Simulation summary

Q: What does optB88-vdW give for Mg5CaAs4 in P-3m1, #164 (-1.5% (10-10) biaxial strain)?
A: The E_strained − E_unstrained is 2.843 meV per atom and the direction-averaged in-plane stress σip (positive for tension) is -1.518 GPa.

Task: estimate the r2SCAN result for Fr2NbSeI4Cl in I4mm.
Answer: conduction-band effective mass 1.06 m_e

Q: What does MACE-MPA-0 (machine-learned potential) give for PdBaO3 in C2/m, #12?
A: The volume is 15.6 Å³/atom.

Task: estimate the r2SCAN result for Sn5C3Ge2 in I-4m2.
Answer: volume 20.5 Å³/atom

Q: What does r2SCAN+D3(BJ) give for AlInSe3 in C2/m, #12?
A: The conduction-band effective mass is 0.20 m_e.

Task: estimate the vdW-DF-cx result for InGaSSe in R3m.
Answer: volume 25.8 Å³/atom

Task: estimate the HSE06 result for BiInScO2 in I4mm, #107.
Answer: volume 18.3 Å³/atom

Q: What does PET-OMAD-S (machine-learned potential) give for Cd2ZnSe3 in P3m1, #156 ([0001] axis strained uniaxially by -2%)?
A: The softest optical mode frequency at q = 0 (negative if unstable) is 21.96 1/cm.

Task: estimate the r2SCAN result for Cd4BeSTe4 in Imm2, #44.
Answer: volume 30.2 Å³/atom

Task: estimate the PBEsol result for Pt2WV in Cmmm, #65.
Answer: volume 14.5 Å³/atom

Q: What does PBEsol give for NbHfN2 in Pmm2, #25 (remark: without LO-TO splitting)?
A: The top zone-centre optical mode is 551 1/cm.

Task: estimate the r2SCAN result for RuScLa in P4/nmm, #129.
Answer: computed energy band gap 0.00 eV

Task: estimate the PBEsol result for L12 FePt3 in Pm-3m (+1.5% uniaxial strain along [110]) (remark: not the ground state).
Answer: net magnetic moment μ 1.07 Bohr magnetons per atom
In the lab, unstrained FePt3 (disordered, Fm-3m) shows a saturation moment per atom of 1 μB (disordered by plastic deformation, 24.9 at.% Fe).

Q: What does PBEsol give for Al2ZnW in I-4m2, #119?
A: The stiffness matrix element C33 is 308.6 GPa, the stiffness matrix element C44 is 112.7 GPa, the Poisson's ratio (Voigt–Reuss–Hill average) is 0.219, the polycrystalline longitudinal sound velocity is 5.912 km s⁻¹, the transverse sound velocity vt of the polycrystalline aggregate is 3.547 km s⁻¹ and the Debye temperature from elastic constants is 480.1 K.

Q: What does r2SCAN+D3(BJ) give for SnZrHfS6 in Cm, #8 (+1% (001) biaxial strain)?
A: The E_strained − E_unstrained is 2.267 meV per atom and the direction-averaged in-plane stress σip (positive for tension) is 1.562 GPa.

Task: estimate the PBEsol result for InCu2 in C2/c, #15 (+1.2% (010) biaxial strain).
Answer: density of states N(E) averaged over approximately EF ± 0.2 eV 0.281 states/eV per atom, E_strained − E_unstrained 2.142 meV per atom and direction-averaged in-plane stress σip (positive for tension) 1.733 GPa

Q: What does GW (G0W0 from r2SCAN) give for CdSr2O3 in Immm, #71?
A: The computed energy band gap is 3.28 eV.

Task: estimate the BEEF-vdW result for CoFeTiSi in F-43m, #216 (cell parameters taken from CrFeCoSi).
Answer: density of states N(E) averaged over approximately EF ± 0.2 eV 0.481 states/eV per atom, mean Fermi speed 2.235 10⁵ m/s, spin polarization P close to the Fermi level 98.76 % and highest spin magnetic moment among all atomic sites 0.588 μB

Task: estimate the PBEsol result for Pd2PtZr in P4/mmm, #123.
Answer: softest optical mode frequency at q = 0 (negative if unstable) 132.0 1/cm

Task: estimate the PBEsol result for calcium sulfide in P6_3/mmc, #194 ([11-20] axis strained uniaxially by -1%).
Answer: E_strained − E_unstrained 0.652 meV per atom and σ (uniaxial, tension positive) -0.917 GPa

Task: estimate the rVV10 result for Pb2SrO2Br2 in C2/m, #12.
Answer: enthalpy of formation -1.79 eV atom⁻¹

Task: estimate the r2SCAN result for tetrapalladium sulfide in P-42_1c, #114.
Answer: unit-cell edge length a 5.150 Å, cell parameter along the c axis 5.616 Å, ρ 10.21 g/cc, average distance from each atom to its closest neighbor 2.345 Å, d_min(Pd–first shell) 2.345 Å and d_max from Pd to its first coordination shell 2.486 Å
Measurements on it find a = 5.115, c = 5.59 Å (tetragonal, Pd4Se type) and a density of 10.27 g/cm³ (single crystal, 298 K).

Task: estimate the PBEsol result for SnPd5 in R32, #155.
Answer: volume 15.3 Å³/atom

Task: estimate the vdW-DF3-opt2 result for AuMg2Sr in Cmcm, #63.
Answer: density of states N(E) averaged over approximately EF ± 0.2 eV 0.595 states/eV per atom